DFT results

With r2SCAN+rVV10, we obtain for ZnTiN2 (Pm) a D_calc of 4.91 g/cm³, an energy relative to competing phases of 49 meV per atom and a cohesive energy of 5.10 eV/atom. Calculations on alpha-V2O5 with r2SCAN yield a D_calc of 3.39 g/cm³, an energy relative to competing phases of 12 meV per atom and a cohesive energy of 5.83 eV/atom. As measured, it has a density of 3.352 g/cm³ (orthorhombic, 298 K) and a cohesive energy of 5.56 eV per atom. With PBEsol, we obtain for Ti9O2N8 (R-3m) a D_calc of 5.08 g/cm³, an energy relative to competing phases of 30 meV per atom and a D(E_F) of 0.40 per eV per atom. With r2SCAN, we obtain for TiV4W8Hg2 (P2_1/c) a D_calc of 14.45 g/cm³, an energy relative to competing phases of 28 meV per atom, a cohesive energy of 5.93 eV/atom and a D(E_F) of 0.51 per eV per atom. Calculations on LuGa3 (P6_3/mmc) with BEEF-vdW yield a D_calc of 8.33 g/cm³ and a D(E_F) of 0.26 per eV per atom. With r2SCAN+rVV10, we obtain for Zn2ScTe4 (C2/m) a D_calc of 5.57 g/cm³, an energy relative to competing phases of 95 meV per atom, a cohesive energy of 3.24 eV/atom and a D(E_F) of 0.06 per eV per atom. With r2SCAN, we obtain for NiAg4Sn4 (P-6m2) a D_calc of 8.49 g/cm³, an energy relative to competing phases of 89 meV per atom, a cohesive energy of 3.20 eV/atom and a D(E_F) of 0.34 per eV per atom. Calculations on Na3LiO2 (Ibam) with r2SCAN yield a D_calc of 2.41 g/cm³, an energy relative to competing phases of 66 meV per atom and a cohesive energy of 3.19 eV/atom. Calculations on Y3C4I2 (C2) with rev-vdW-DF2 yield a D_calc of 5.05 g/cm³, an energy relative to competing phases of 31 meV per atom and a D(E_F) of 0.21 per eV per atom. Calculations on YCoGe (P4/nmm) (no spin) with r2SCAN yield a D_calc of 6.78 g/cm³, a cohesive energy of 4.85 eV/atom and a D(E_F) of 0.711 per eV per atom. With r2SCAN+rVV10, we obtain for NaSn6Ge24MoTe32 (Cm) a D_calc of 6.10 g/cm³, an energy relative to competing phases of 55 meV per atom and a cohesive energy of 3.30 eV/atom. With r2SCAN, we obtain for GaAlP2 (I-42d) a D_calc of 3.23 g/cm³, an energy relative to competing phases of 3 meV per atom and a cohesive energy of 3.94 eV/atom. With r2SCAN+rVV10, we obtain for In2SiS3 (P-1) a D_calc of 3.91 g/cm³, an energy relative to competing phases of 90 meV per atom and a cohesive energy of 3.79 eV/atom. With r2SCAN, we obtain for V3TcMn2 (Cmmm) a D_calc of 7.42 g/cm³, an energy relative to competing phases of 17 meV per atom, a cohesive energy of 4.74 eV/atom and a D(E_F) of 0.47 per eV per atom. With r2SCAN+rVV10, we obtain for NaNb4In (P4/nmm) a D_calc of 6.80 g/cm³, an energy relative to competing phases of 64 meV per atom, a cohesive energy of 5.16 eV/atom and a D(E_F) of 0.80 per eV per atom. Calculations on KTa7Nb2C9 (P4/mmm) with r2SCAN yield a D_calc of 11.17 g/cm³, an energy relative to competing phases of 98 meV per atom, a cohesive energy of 7.81 eV/atom and a D(E_F) of 0.27 per eV per atom.